NaBa2Sr2Ta3O12 (Fmmm) by HSE06 (remark: doubtful: the cell and its end members may not have kept one structure) => alloy formation enthalpy from the Im-3m parent compounds NaBa4Ta3O12 and NaSr4Ta3O12 2.149 meV/atom